Calculated properties

crystal	method	remark	log10 of an upper bound on the high-pressure rate constant in s⁻¹ at 200 °C	log10 of an upper bound on the high-pressure rate constant in s⁻¹ at 300 °C	log10 of an upper bound on the high-pressure rate constant in s⁻¹ at 400 °C
gas-phase reaction NCl3 → NCl2 + Cl	a collision-limit estimate on r²SCAN-D4//PBE0-D3(BJ)	not checked against measurements	2.9	5.4	7.1
gas-phase reaction MoCl2(OH)3 → MoCl(OH)3 + Cl	a collision-limit estimate on ωB97M-V//PBE0-D3(BJ)	not checked against measurements	-11.0	-6.2	-2.8